Q: What does r²SCAN give for YSn (space group Cmcm)?
A: The V/N is 27.5 Å3/atom.